Formula; Space group; Theory; Result
CdB2SiO6; R-3; DFT-PBEsol; "hole mass (harmonic mean over directions) 1.660 m_e; shear modulus (Hill average) 80.46 GPa; Young's modulus (Hill average) 208.7 GPa; elastic constant C11 405.9 GPa; elastic constant C12 130.4 GPa"
AlLaAgIn; F-43m; BEEF-vdW; volume 24 Å³ per atom